Calculated properties

Task: estimate the PET-OMat-S (machine-learned potential) result for the (10-10) 2H-NbLiS2 surface in P6_3/mmc (5.8 Å slab).
Answer: surface energy 1.23 J/m²

Q: What does PET-OMAD-S (machine-learned potential) give for the (010) surface of BaAg2SnSe4 in I222 (3.7 Å film)?
A: The surface energy is 0.25 J/m².

Task: estimate the GGA-PBE result for Sb_W (site 2 of 2) in MoW2NbSe8 in Pmm2 (1 in every 4 substituted).
Answer: density of states within about 0.4 eV of the Fermi level 0.256 states/eV per atom

Q: What does WC give for Vac_P^{0} in boron subphosphide in R-3m (cell size N_atoms = 28)?
A: The net spin moment of the cell is 0.991 μB and the largest spin moment on one atom is 0.507 μB.

Task: estimate the GGA-PBE result for the (11-20) potassium nitrate surface in R3m (8.3 Å slab).
Answer: ionization potential 5.92 eV

Task: estimate the GGA-PBE result for ordered Mg0.25Cd0.25Zn0.5S in P3m1.
Answer: bulk modulus 61 GPa

Task: estimate the optB88-vdW result for Pb substituting for Zr (site 3 of 3) in Zr2TiN3 in P2/m (1 in 8).
Answer: density of states within about 0.4 eV of the Fermi level 0.374 states/eV per atom

Task: estimate the SevenNet-0 (machine-learned potential) result for a neutral S-on-Sn antisite (next to 5 S and 1 Te) in Sn4S7Te in R3m (24-atom cell, from the pure elements).
Answer: defect formation energy 2.13 eV

Q: What does GGA-PBE give for CaNaHSiO4 in P2_1?
A: The energy of formation is -2.52 eV per atom.

Q: What does PBE+D3(BJ) give for the (11-20) surface of GaN in R-3m (7.9 Å film) (remark: doubtful: it includes the strain energy of another functional's geometry)?
A: The surface energy is 1.91 J/m².

Task: estimate the GGA-PBEsol result for the (11-20) ordered Ga0.2Al0.8P0.4Sb0.6 surface in R3m (6.2 Å slab).
Answer: surface energy 0.66 J/m²

Task: estimate the SevenNet-0 (machine-learned potential) result for the (100) Cu2LaGe2 surface in I4/mmm (4.2 Å slab).
Answer: surface energy 0.98 J/m²